Calculated properties

(010) MgGa₅ surface (No. 12), 8.0 Å film by MACE-MPA-0 (machine-learned potential) -> surface formation energy 0.55 J/m2